Simulation summary

HSEsol gives In₃AlAs₄ (indium aluminum arsenide) [Cm] (Cm ordering, 46% unlike pairs) (remark: doubtful: it includes the strain energy of another functional's geometry) an energy relative to the Cm order with 42% unlike pairs of -3.522 meV/atom. GGA-PBEsol gives MgZn₃O₄ (magnesium zinc oxide) [Cm] (Cm ordering, 46% unlike pairs) an energy relative to the Cm order with 42% unlike pairs of -0.660 meV/atom. GGA-PBE gives ScAl₃N₄ (scandium aluminum nitride) [Cc] an energy relative to the Cm order with 42% unlike pairs of -8.203 meV/atom. PET-OMAD-S (machine-learned potential) gives GaAl₃As₄ (gallium aluminum arsenide) [Cm] (Cm ordering, 46% unlike pairs) an energy relative to the Cm order with 42% unlike pairs of 0.316 meV/atom. LAK predicts that Cd₄SeTe₃ [Cm] (Cm ordering, 46% unlike pairs) (remark: doubtful: it includes the strain energy of another functional's geometry) has an energy relative to the Cm order with 42% unlike pairs of -2.769 meV/atom. GGA-PBEsol gives Zn4SSe3 [Cc] (remark: doubtful: it relaxed to a cell whose proportions differ from the given one's by over 8%) an energy relative to the Cm order with 42% unlike pairs of 0.026 meV/atom. GGA-PBEsol gives In₃GaN₄ (indium gallium nitride) [Pm] (remark: doubtful: it relaxed to a cell whose proportions differ from the given one's by over 8%) an energy relative to the Cm order with 42% unlike pairs of -6.613 meV/atom. GGA-PBE gives InGa3As4 [Cc] (remark: doubtful: it includes the strain energy of another functional's geometry) an energy relative to the Cm order with 42% unlike pairs of -2.263 meV/atom. GFN1-xTB (tight binding) gives In4AsP3 [Pm] an energy relative to the Cm order with 42% unlike pairs of -0.296 meV/atom. PBE+D3(BJ) predicts that Ga3AlSb4 [Cm] (Cm order with 46% unlike pairs) has an energy relative to the Cm order with 42% unlike pairs of 0.260 meV/atom. GFN1-xTB (tight binding) predicts that AlGa₃N₄ (aluminum gallium nitride) [Cc] has an energy relative to the Cm order with 42% unlike pairs of 0.322 meV/atom. GFN1-xTB (tight binding) gives AlGa3As4 [Pm] an energy relative to the Cm order with 42% unlike pairs of 0.106 meV/atom.